trigonal MgGeTeO6 (P312, no. 149)
functional: DFT (r2SCAN)
crystal density: 5.47 g/cm^3
E_compound − E_competing phases: -2 meV/atom
cohesive energy per atom: 4.56 eV atom⁻¹